First-principles data

With transition-state theory with Eckart tunneling on PBE0-D3(BJ)//ωB97X-D3(BJ), we obtain for the gas-phase reaction between Zn(CH3)2 and SiF2 yielding the insertion product Zn(SiF2CH3)(CH3) (remark: the same calculation in ωB97M-V missed its lab check on rates; may be far slower at low pressure) a log₁₀[k∞(100 °C)/(cm³ molec⁻¹ s⁻¹)] of -12.6, a log₁₀[k∞(200 °C)/(cm³ molec⁻¹ s⁻¹)] of -12.9, a log₁₀[k∞(300 °C)/(cm³ molec⁻¹ s⁻¹)] of -13.1 and a log₁₀[k∞(400 °C)/(cm³ molec⁻¹ s⁻¹)] of -13.1.

Calculations on the gas-phase abstraction Ir(EtCp)(chd) + CH3 → Ir(cyclo[CH2CHCHCHCHCH])(EtCp) + CH4 (chd: 1,3-cyclohexadiene) with transition-state theory with Eckart tunneling on r2SCAN-D4//ωB97X-D3(BJ) (remark: not checked against measurements) yield a log₁₀[k∞(100 °C)/(cm³ molec⁻¹ s⁻¹)] of -15.8, a log₁₀[k∞(200 °C)/(cm³ molec⁻¹ s⁻¹)] of -15.4, a log₁₀[k∞(300 °C)/(cm³ molec⁻¹ s⁻¹)] of -15.0 and a log₁₀[k∞(400 °C)/(cm³ molec⁻¹ s⁻¹)] of -14.8.

With transition-state theory with Eckart tunneling on PBE0-D3(BJ)//ωB97X-D3(BJ), we obtain for the gas-phase oxidative addition Ir(acac)(CO)2 + HI → IrH(acac)I(CO)2 (acac: acetylacetonate) (remark: the same calculation in ωB97M-V missed its lab check on rates; may be far slower at low pressure) a log₁₀[k∞(100 °C)/(cm³ molec⁻¹ s⁻¹)] of -16.1, a log₁₀[k∞(200 °C)/(cm³ molec⁻¹ s⁻¹)] of -15.6, a log₁₀[k∞(300 °C)/(cm³ molec⁻¹ s⁻¹)] of -15.2 and a log₁₀[k∞(400 °C)/(cm³ molec⁻¹ s⁻¹)] of -14.9.

Calculations on the gas-phase reaction CH3CH2SH + Si(NH2)4 → NH3 + Si(NH2)3(SCH2CH3) (second reactant: a molecular model of an amino group; surface modeled: silicon nitride) with transition-state theory with Eckart tunneling on PBE0-D3(BJ)//ωB97X-D3(BJ) (remark: not checked against measurements; part of the path wasn't followed, so the barrier may be higher) yield a log₁₀[k∞(100 °C)/(cm³ molec⁻¹ s⁻¹)] of -24.6, a log₁₀[k∞(200 °C)/(cm³ molec⁻¹ s⁻¹)] of -22.5, a log₁₀[k∞(300 °C)/(cm³ molec⁻¹ s⁻¹)] of -21.2 and a log₁₀[k∞(400 °C)/(cm³ molec⁻¹ s⁻¹)] of -20.3.